An O atom (of a hydroxyl; neighbours Zn at 2.02 Å (which has 5 O), Zn at 2.08 Å (4 O), In at 2.39 Å (6 O); H at 0.979 Å; 0.98 Å from the defect) at interstitial H (charge +1; as a hydroxyl; nearest metals Zn at 2.4 Å, Zn at 2.5 Å, Zn at 2.5 Å, In at 2.7 Å and Ga at 2.9 Å) in amorphous InGaZnO4 (a-InGaZnO4) was studied in HSE06 on r2SCAN geometries (remark: such values missed their lab check; a learned potential made the glass), where its quadrupole coupling C_Q of ¹⁷O equals -5.21 MHz and its field-gradient asymmetry η equals 0.19.